DFT results

amorphous Ge44Al25Zr20Si11 oxide
functional: r²SCAN+rVV10
remark: a learned potential made the glass
ρ: 4.037 g/cm³
modulus of elasticity: 89.1 GPa
⟨CN_cation⟩: 4.64
average nearest-neighbor bond length: 1.857 Å
per-atom formation energy: -2.56 eV per atom

amorphous Ge31Te49Se20
functional: r²SCAN+rVV10
remark: a learned potential made the glass
ρ: 5.060 g/cm³
modulus of elasticity: 18.7 GPa
mean coordination: 2.62
average nearest-neighbor bond length: 2.581 Å
per-atom formation energy: -0.0115 eV per atom

SiKNaOx glass (Si:K:Na = 50:29:21)
functional: r²SCAN+rVV10
remark: a learned potential made the glass
ρ: 2.368 g/cm³
modulus of elasticity: 40.2 GPa
⟨CN_cation⟩: 4.94
average nearest-neighbor bond length: 2.254 Å
per-atom formation energy: -2.70 eV per atom

Si-Al-O-N glass (cation ratio Si:Al = 95:5, N/(N+O) = 0.33)
functional: r²SCAN+rVV10
remark: a learned potential made the glass
ρ: 2.557 g/cm³
modulus of elasticity: 122 GPa
⟨CN_cation⟩: 3.99
average nearest-neighbor bond length: 1.677 Å
per-atom formation energy: -2.23 eV per atom

B-Si-Al-O-N glass (cation ratio B:Si:Al = 38:32:30, N/(N+O) = 0.5)
functional: r²SCAN+rVV10
remark: a learned potential made the glass
ρ: 2.693 g/cm³
modulus of elasticity: 154 GPa
⟨CN_cation⟩: 3.71
average nearest-neighbor bond length: 1.667 Å
per-atom formation energy: -1.93 eV per atom

amorphous Fe60Co28Zr12
functional: DFT-r2SCAN
remark: a learned potential made the glass
ρ: 7.810 g/cm³
mean coordination: 12.6
average nearest-neighbor bond length: 2.650 Å
per-atom formation energy: 0.0194 eV per atom

Hf-Si-Al-O-N glass (cation ratio Hf:Si:Al = 43:29:28, N/(N+O) = 0.44)
functional: r²SCAN+rVV10
remark: a learned potential made the glass
ρ: 6.445 g/cm³
modulus of elasticity: 169 GPa
⟨CN_cation⟩: 4.97
average nearest-neighbor bond length: 1.969 Å
per-atom formation energy: -2.46 eV per atom

amorphous Si76Zr16B8 oxide
functional: r²SCAN+rVV10
remark: a learned potential made the glass
ρ: 2.632 g/cm³
modulus of elasticity: 61.1 GPa
⟨CN_cation⟩: 4.12
average nearest-neighbor bond length: 1.689 Å
per-atom formation energy: -3.02 eV per atom

Si-Al-O-N glass (cation ratio Si:Al = 65:35, N/(N+O) = 0.5)
functional: r²SCAN+rVV10
remark: a learned potential made the glass
ρ: 2.967 g/cm³
modulus of elasticity: 180 GPa
⟨CN_cation⟩: 4.10
average nearest-neighbor bond length: 1.750 Å
per-atom formation energy: -2.02 eV per atom

SiLaOx glass (Si:La = 70:30)
functional: a learned potential
ρ: 3.531 g/cm³
atomic density: 66.66 atoms/nm³
⟨CN_cation⟩: 4.871

Ge–As–Te glass (15 at.% Ge, 44 at.% As and 41 at.% Te)
functional: a learned potential
ρ: 5.112 g/cm³
atomic density: 32.01 atoms/nm³
mean coordination number ⟨r⟩: 2.808

Si-B-O-N glass (cation ratio Si:B = 95:5, N/(N+O) = 0.95)
functional: r²SCAN+rVV10
remark: a learned potential made the glass
ρ: 2.985 g/cm³
modulus of elasticity: 243 GPa
⟨CN_cation⟩: 3.96
average nearest-neighbor bond length: 1.727 Å
per-atom formation energy: -1.13 eV per atom

amorphous As12Ge5Te45S38
functional: r²SCAN+rVV10
remark: a learned potential made the glass
ρ: 4.400 g/cm³
modulus of elasticity: 17.5 GPa
mean coordination: 2.31
average nearest-neighbor bond length: 2.493 Å
per-atom formation energy: 0.0164 eV per atom

amorphous Zn77In13Si10 oxide
functional: r²SCAN+rVV10
remark: a learned potential made the glass
ρ: 5.320 g/cm³
modulus of elasticity: 89.8 GPa
⟨CN_cation⟩: 4.24
average nearest-neighbor bond length: 1.974 Å
per-atom formation energy: -1.77 eV per atom

Sb–Te–Se glass (9 at.% Sb, 16 at.% Te and 75 at.% Se)
functional: r²SCAN+rVV10
remark: a learned potential made the glass
ρ: 4.781 g/cm³
modulus of elasticity: 15.7 GPa
average nearest-neighbor bond length: 2.521 Å
per-atom formation energy: 0.0451 eV per atom

amorphous Si36In9As6Se49
functional: r²SCAN+rVV10
remark: a learned potential made the glass
ρ: 3.764 g/cm³
modulus of elasticity: 24.6 GPa
mean coordination: 2.90
average nearest-neighbor bond length: 2.389 Å
per-atom formation energy: -0.297 eV per atom